DFT results

Compound & Space group & System & Theory & Remark & Result \\
\hline
(11$\bar{2}$3)-oriented rhombohedral Sc$_{3}$MoO$_{6}$ surface & R$\bar{3}$ & a half layer of O termination above a half layer of Mo, a half layer of O and O & r2SCAN+U & - & μ$_{loc}$ (topmost Mo atoms) 1.41 Bohr magnetons \\
orthorhombic ZnSiN2 & Pna21 & - & r²SCAN & - & average volume per atom 10.3 Å^3/atom \\
K2Ca6Si4O15 & P2/c & N on O's site, site 2e at 0 0.26 0.25 & r2SCAN with HSE06 band edges & - & PL FWHM (300 K, electron capture, initial charge 0) 0.77 eV \\
BaMgAgGe$_{2}$ & I4/mmm & random mixed crystal & r²SCAN & - & formation energy -0.47 eV/atom \\
(1 0 1)-oriented anti-Ruddlesden–Popper Ba$_{4}$As$_{2}$O surface & I4/mmm & a half layer of BaO termination above Ba, from the bulk band edges & r2SCAN+rVV10 & - & ionisation energy 2.22 eV \\
(1 1 0)-oriented cubic lead fluoride surface & Fm$\bar{3}$m & a half layer of PbF$_{2}$ termination above PbF$_{2}$, from the bulk band edges & HSE06 & - & electron affinity 1.54 eV \\
cubic ordered Mg$_{0.25}$Cd$_{0.75}$S & P$\bar{4}$3m & sulfur vacancy (V$_\text{S}$) & r2SCAN+rVV10 with HSE06 band edges & - & (2+/0) thermodynamic transition level above the valence band edge 1.29 eV; (2+/0) thermodynamic transition level below the conduction band edge 1.41 eV \\
L12 Cu$_{3}$Ag & Pm$\bar{3}$m & Cu$_\text{i}$ diffusion, path: the easiest & r2SCAN on a learned potential's paths & - & E$_{m}$ 0.16 eV \\
monoclinic Cu$_{3}$Co(PO$_{4}$)$_{4}$ & Pm & - & r²SCAN & - & E_above_hull 89 meV per atom; cohesive energy of the solid 4.77 eV/atom; crystallographic density D$_{x}$ 3.56 g/cm^3 \\
(1 0 2)-oriented triclinic C$_{16}$H$_{12}$NiO$_{12}$ surface & P$\bar{1}$ & H termination above a half layer of H, O, O and CO$_{2}$ & r2SCAN+rVV10 & - & μ$_{loc}$ (topmost Ni atoms) 1.68 Bohr magnetons \\
orthorhombic Sr$_{2}$LaGaO$_{5}$ & Fmmm & fluorine-on-oxygen substitution (F$_\text{O}$), site 8e at 0.25 0.25 0, in the growth that favours it most & r2SCAN with HSE06 band edges & further charges may be stable & defect formation energy with E$_{F}$ halfway between the VBM and CBM -0.12 eV \\
monoclinic FePS & P2$_{1}$/c & chlorine-on-sulfur substitution (Cl$_\text{S}$) & r2SCAN with HSE06 band edges & - & (+/0) thermodynamic transition level above the valence band edge 0.74 eV; (+/0) thermodynamic transition level below the conduction band edge 0.46 eV \\
monoclinic calcium gallate & - & calcium interstitial (Ca$_\text{i}$) & r2SCAN with HSE06 band edges & further charges may be stable & (2+/+) thermodynamic transition level above the valence band edge 4.69 eV; (2+/+) thermodynamic transition level below the conduction band edge 0.19 eV; (+/0) thermodynamic transition level above the valence band edge 4.83 eV; (+/0) thermodynamic transition level below the conduction band edge 0.05 eV \\
tetragonal Mg$_{2}$HgCdS$_{4}$ & I$\bar{4}$2m & samarium-on-mercury substitution (Sm$_\text{Hg}$) & HSE06 & 4f levels left out & (+/0) thermodynamic transition level above the valence band edge 2.55 eV; (+/0) thermodynamic transition level below the conduction band edge 0.04 eV \\
YMoN3 & C2/c & (010) surface, ending in 2 N over Y, from the bulk band edges & HSE06 & - & electron affinity 3.69 eV \\
Au3TaTe4 & P-43m & (110) surface, ending in half a plane of Au2Te2 over AuTaTe2, from the bulk band edges & r2SCAN+rVV10 & - & electron affinity 3.16 eV \\
forsterite (magnesium orthosilicate) & Pnma & chlorine-on-oxygen substitution (Cl$_\text{O}$), site 8d at 0.16 0.53 0.28, in the growth that favours it most & r2SCAN with HSE06 band edges & - & defect formation energy with E$_{F}$ halfway between the VBM and CBM 1.64 eV \\
tetragonal BeCN$_{2}$ & I$\bar{4}$m2 & beryllium interstitial (Be$_\text{i}$), in equilibrium with the phases into which the crystal would decompose & r2SCAN with HSE06 band edges & further charges may be stable & ΔE$_{f}$(q = +2) with the Fermi energy at the VBM -1.27 eV; ΔE$_{f}$(q = +1) with the Fermi energy at the VBM 1.23 eV; ΔE$_{f}$(q = 0) with the Fermi energy at the VBM 1.93 eV \\
rhombohedral ordered In$_{1.5}$Ga$_{0.5}$O$_{3}$ & R$\bar{3}$ & hydrogen interstitial (H$_\text{i}$) & HSE06 & - & (+/0) thermodynamic transition level above the valence band edge 2.97 eV; (+/0) thermodynamic transition level below the conduction band edge 0.02 eV \\
cubic magnesium nitride & Ia$\bar{3}$ & nitrogen vacancy (V$_\text{N}$), site 8a at 0 0 0 & r2SCAN with HSE06 band edges & - & zero-phonon line for electron capture in charge state +2 1.66 eV; lattice relaxation energy for electron capture by the +2 charge state 0.56 eV; mean phonon energy E$_{ph}$ for capture of an electron by the +2 charge state 50 meV; lower-bound Huang-Rhys factor for capture of an electron by the defect with charge +2 11.1; classical nonradiative multiphonon (NMP) barrier for electron capture in charge state +2 0.54 eV; luminescence peak if a centre of charge +2 captures an electron radiatively 1.10 eV \\
Nb2NiRuSn2 & I-42d & Sb on Sn's site, in the growth that favours it most & r2SCAN with HSE06 band edges & further charges may be stable & defect formation energy with E$_{F}$ halfway between the VBM and CBM -0.18 eV \\
(0001)-oriented hexagonal CrNb$_{4}$S$_{8}$ surface & P6$_{3}$/mmc & a half layer of Cr termination above 4 S & r²SCAN & - & E$_{vac}$ − E$_{F}$ 4.53 eV \\
(10$\bar{1}$1)-oriented trigonal SrIr$_{2}$P$_{2}$ surface & P3$_{2}$21 & a half layer of SrIr termination above P & r²SCAN & - & mean tensile surface stress (τ$_{11}$ + τ$_{22}$)/2 0.4 N/m \\
YPtSb & F-43m & O on Sb's site, in the growth that favours it most & r2SCAN with HSE06 band edges & - & defect formation energy with E$_{F}$ halfway between the VBM and CBM 3.93 eV \\